First-principles data

AlHf$_3$N$_5$ (#8) | DFT (r2SCAN) | ΔH$_f$: -1.69 eV/atom
Ni2VGe (P63/mmc) | DFT (r2SCAN) | ΔH$_f$: -0.25 eV/atom
Ir$_6$ScSn (110) (#225) | DFT (r2SCAN) | vacuum work function: 4.52 eV
Ni$_2$Pd$_2$Rh (#166) | DFT (r2SCAN) (remark: the magnetic order is undecided) | magnetization M: 0.62 μB per atom
CuO$_6$S$_2$Sr (#14) | DFT (r2SCAN) (remark: the magnetic order is undecided) | magnetization M: 0.10 μB per atom
NbO$_5$P (#119) | a fit to the RPA's screening (on r2SCAN's bands) | range-separation parameter μ: 1.37 Å⁻¹
Fe$_2$GaK$_3$O$_6$ (#4) | hybrid DFT (HSE06) | computed band gap: 4.40 eV
BCoGa (#11) | DFT (r2SCAN) | ΔH$_f$: -0.13 eV/atom
KSr2Ni2O6 (P-1) | r2SCANh (remark: the magnetic order is undecided) | maximum local magnetic moment: 0.85 Bohr magnetons | magnetic polarization J: 0.08 T | energy change from FM to the most stable non-FM ordering: -1 meV per magnetic atom
AlNO$_4$ (#4) | DFT (r2SCAN) | magnetization M: 0.00 μB per atom
Al$_7$F$_{17}$O$_2$ (#9) | GW (G0W0 from r2SCAN) | computed band gap: 8.97 eV
B$_3$Fe$_2$ (#63), temperature: 300 | DFT (r2SCAN) (remark: without scattering by electrons or spins; metallic, and in good metals electrons carry most of the heat; the lattice part leaves out scattering by electrons, so may be too high) | maximum directional lattice thermal conductivity at room temperature from the Boltzmann transport equation with r2SCAN: 18.33 W m-1 K-1 | isotopically pure average lattice thermal conductivity at room temperature (r2SCAN, BTE): 13.95 W m-1 K-1 | κ$_{lat}$ along the a axis at room temperature from the phonon Boltzmann equation in r2SCAN: 12.60 W m-1 K-1 | κ$_L$ along b at room temperature (r2SCAN, phonon BTE): 9.22 W m-1 K-1 | κ$_L$,c(300 K) from DFT (r2SCAN) + phonon BTE: 18.33 W m-1 K-1
PdSb$_3$V$_3$ (#4) | r2SCAN+rVV10 | volume: 19.2 Å³/atom
BaK$_2$Te$_2$ (#129) | r2SCAN+rVV10 | D$_{calc}$: 3.83 g/cm^3 | formation energy with respect to competing phases: 67 meV per atom | cohesive energy per atom: 3.32 eV/atom
Lu2TaMnC3 (Cm) | DFT (r2SCAN) | maximum local magnetic moment: 2.71 Bohr magnetons | magnetic polarization J: 0.00 T | Fermi-level spin polarization magnitude: 0.00 % | energy change from FM to the most stable non-FM ordering: -37 meV per magnetic atom
AlInO$_3$ (#194) | r2SCAN+rVV10 | volume: 10.8 Å³/atom
Ba2Y2S5 (Cmcm) | DFT (r2SCAN) | volume: 27.8 Å³/atom
orthorhombic LaO$_3$Rh, species: H2O | r2SCAN+rVV10 | negative of the reaction energy for H$_2$O uptake: 0.95 eV per molecule | H$_2$O uptake by weight in the first reaction step: 12.4 %
FeNi$_2$Pt$_2$ (211) (#83) | DFT (r2SCAN) | vacuum work function: 5.06 eV
As$_4$CrMg$_5$ (#14) | r2SCAN+rVV10 | ΔH$_f$: -0.60 eV/atom
Be$_4$C$_2$NSc (#166) | DFT (r2SCAN) | bulk modulus B: 190 GPa
FeLa$_2$S$_4$ (#62) | r2SCAN+rVV10 | maximum local magnetic moment: 3.24 Bohr magnetons | magnetic polarization J: 0.00 T | energy change from FM to the most stable non-FM ordering: -22 meV per magnetic atom
Co$_3$CrFe$_3$Ge$_2$Nb$_3$ (#156) | DFT (r2SCAN) | modulus of rigidity (G): 86 GPa | elastic modulus: 214 GPa
AuSeTl (#51) | a learned potential, harmonic, on a structure that the potential relaxed and DFT didn't | wavenumber of the lowest-lying q = 0 optical phonon computed with an ML potential (negative for an unstable mode): 35 cm-1 | highest zone-centre mode wavenumber from an ML force field neglecting LO/TO splitting: 246 cm-1 | minimum phonon frequency over cell-doubling q-points with a machine-learned interatomic potential (negative values denote imaginary frequencies): 18 cm-1 | imaginary soft-mode frequency from an ML potential (most negative value, 0 if none): 0 cm-1 | highest phonon wavenumber calculated with a machine-learning force field: 254 cm-1 | ⟨ω$_{ph}$⟩ (ML potential): 89 cm-1
B$_2$FeV$_2$ (#127) | DFT (r2SCAN) | bulk modulus B: 262 GPa
Ge$_2$Sc$_5$ (#123) | DFT (r2SCAN) | ΔH$_f$: -0.59 eV/atom
B$_{22}$C$_4$Si$_3$ (#8) | diffusion Monte Carlo on cohesion (with LDA's fixed nodes, against r2SCAN) | DMC correction to the cohesive energy: -0.13 eV/atom
B$_5$LiN$_4$O$_2$ (#115) | DFT (r2SCAN) | bulk modulus B: 286 GPa
B$_4$MgMn$_2$ (112) (#71) | DFT (r2SCAN) | surface energy σ: 2.01 J/m2
AuGeNbO$_5$ (#29) | r2SCAN+rVV10 | volume: 11.3 Å³/atom
FeMo (0001) (#166) | DFT (r2SCAN) | surface energy σ: 2.76 J/m2
MnO$_3$Tc (#161) | hybrid DFT (HSE06) | computed E$_g$ (direct): 2.66 eV | D$_{calc}$: 6.09 g/cm^3 | formation energy with respect to competing phases: 23 meV per atom